## FeSi-type OsSi in P213, No. 198
GW (G₀W₀@PBE) results
theoretical energy band gap: 0.9 eV
lab value: band gap = 0.34 eV (cubic)

## layered LiRhO2
GGA-PBE results
theoretical energy band gap: 1.4 eV

## anatase-type SnO2 in I41/amd, No. 141
WC results
theoretical energy band gap: 1.5 eV
lab value: SnO2 (phase not stated): band gap = 3.5 eV (before swift heavy ion irradiation)

## Mg3N2O8 in P21/c, No. 14
PBE+D3 results
theoretical energy band gap: 5.0 eV

## Ga2NP in P-6m2, No. 187, constrained to the Al2NP lattice
LDA results
theoretical energy band gap: 0.0 eV

## HgCd3S3Se in P3m1, No. 156, constrained to the HgZn3S3Se lattice
HSE06@PBE results
theoretical energy band gap: 1.7 eV

## SrCuSb in P63/mmc, No. 194, [0001] axis strained by +2%, remaining dimensions unchanged
r²SCAN results
theoretical energy band gap: 0.0 eV

## CoSi in F-43m, No. 216
GGA-PBEsol results
theoretical energy band gap: 0.0 eV

## inverse spinel Mg2SnO4 in Imma, No. 74, [010], [001] shear strain component = +3%
LAK results
theoretical energy band gap: 3.3 eV

## CrSbS3, isolated sheet
LDA results
theoretical energy band gap: 0.0 eV

## Sc2In2GaN5 in Imm2, No. 44
GGA-PBEsol results
theoretical energy band gap: 1.1 eV

## Ga2InN3 in R3, No. 146, ε_[0001] = -0.8%, uniaxial
PBEsol+D3 results
theoretical energy band gap: 0.9 eV